With DFT-LDA, we obtain for Te2SbAsI2 [Pm, #6] (remark: doubtful: it includes the strain energy of another functional's geometry) an energy of mixing ΔE_mix (reference states: TeAsI and TeSbI, both in space group P21/m) of 9.436 meV atom⁻¹.